DFT results

Q: What does r²SCAN give for Co_Ir^{0} in monoclinic IrCo3Ni4 (space group C2/m, No. 12) (32-atom cell, from the pure elements)?
A: The ΔE_f is -0.30 eV.

Q: What does PET-MAD-S 1.6 (machine-learned potential) give for V_Pd^{0} (site 1 of 3) in tetragonal Sr2MgPd4Sb3 (space group P-4m2, No. 115) (30-atom cell, from the pure elements)?
A: The ΔE_f is 1.09 eV.

Q: What does GGA-PBEsol give for a neutral Pt-on-Ti antisite (site 1 of 2) in Ti3NbPt12 (space group P4/mmm) (32-atom cell, from the pure elements) (remark: doubtful)?
A: The ΔE_f is 2.70 eV.

Task: estimate the HSE result for Cu_Zr^{0} in tetragonal ordered Zr0.5Ti0.5CuSi2 (space group P4mm, No. 99) (32-atom cell, from the pure elements) (remark: doubtful: it includes the strain energy of another functional's geometry).
Answer: ΔE_f 3.97 eV

Q: What does OFR2 give for Hf_Nb^{0} in orthorhombic HfNb2IrO8 (space group Cmmm, No. 65) (24-atom cell, from the pure elements) (remark: doubtful: it includes the strain energy of another functional's geometry)?
A: The ΔE_f is -2.42 eV.

Q: What does r²SCAN give for a neutral Rb vacancy (site 3 of 3) in Rb3BiF6 (space group R3) (30-atom cell, from the pure elements)?
A: The ΔE_f is 4.79 eV.

Task: estimate the r²SCAN result for Co_Al^{0} in tetragonal Co3Ga2Al (space group P4/mmm, No. 123) (24-atom cell, from the pure elements) (remark: doubtful: it includes the strain energy of another functional's geometry).
Answer: ΔE_f 1.01 eV

Task: estimate the HSE result for H_i^{0} in trigonal Cd2HgSeTe2 (space group P3m1, No. 156) (36-atom cell, from the pure elements) (remark: doubtful: it includes the strain energy of another functional's geometry).
Answer: ΔE_f 1.86 eV